DFT results

clean silicon (100) with p(2×2) buckled dimers versus amorphous HfO2 with OH groups at a density of 6.7 nm⁻², initial uptake of Ge2H6 with no inhibitor, precursor partial pressure 10 Pa / transition-state theory on HSE06-D3(BJ)//r²SCAN+rVV10 (no better than guessing on published processes) (remark: r2SCAN+rVV10 missed its lab check on sticking probabilities; first steps on ideal surfaces, not a film's selectivity; one patch of a glass that a learned potential made; the limits are for a further step that takes 1 s or no time; this approach missed its lab check on selectivity; uptake on HfO2 is rough) / lower bound for the base-10 logarithm of the ratio of uptake rates on clean, unterminated Si versus HfO2 at 400 °C 3.5 / lower bound for the base-10 logarithm of the ratio of uptake rates on clean, unterminated Si versus HfO2 at 500 °C 3.4 / lower bound for the base-10 logarithm of the ratio of uptake rates on clean, unterminated Si versus HfO2 at 600 °C 2.5 / upper limit of log10 selectivity (ratio of uptake rates) for bare Si over HfO2 at 400 °C 6.8 / upper limit of log10 selectivity (ratio of uptake rates) for bare Si over HfO2 at 500 °C 6.4 / upper limit of log10 selectivity (ratio of uptake rates) for bare Si over HfO2 at 600 °C 5.3